Simulation summary

Task: estimate the DFT (PBEsol) result for SrIr₂In₂ (space group I4/mmm).
Answer: electrical resistivity at 300 K 18 uOhm cm

Task: estimate the DFT (r2SCAN) result for SrHfCu₄Al₂ (space group P6̄m2) (on the lattice of CaHfCu4Al2).
Answer: electrical resistivity at 300 K 25 uOhm cm